low-density a-InGaZnO4 model with ρ = 4.75 g·cm⁻³, In atom (bonded to 5 O at 2.08 to 2.23 Å), quenched sample no. 5, free of defects by r2SCAN with semicore states (remark: such values missed their lab check, which had only other elements; a learned potential made the glass) -> C_Q (e²qQ/h) of ¹¹⁵In 368 MHz